Simulation summary

orthorhombic InCu₃O₂ in No. 72
functional: SevenNet-l3i5 (machine-learned potential)
remark: doubtful: it relaxed to a cell whose proportions differ from the given one's by over 8%
B0: 75 GPa

hexagonal Ti₂IrAl₃ in No. 194
functional: r²SCAN
cell length a: 5.143 Å
c: 8.114 Å